When ZnCd3At8 (P-3m1) is calculated with HISS+SOC (remark: doubtful: it includes the strain energy of another functional's geometry), the mixing energy relative to CdAt2 and ZnAt2 in the P-3m1 structure is 2.766 meV atom⁻¹.